First-principles data

Q: What does rev-vdW-DF2 give for the (010) facet of intermetallic LaIrIn₂ (Cmcm) (5.1 Å film)?
A: The work function is 3.13 eV.

Task: estimate the DFT (PBEsol) result for the (001) facet of copper(II) hexafluorozirconate (CuZrF₆) (C2/m) (8.3 Å film).
Answer: largest atomic spin magnetic moment 0.760 μ_B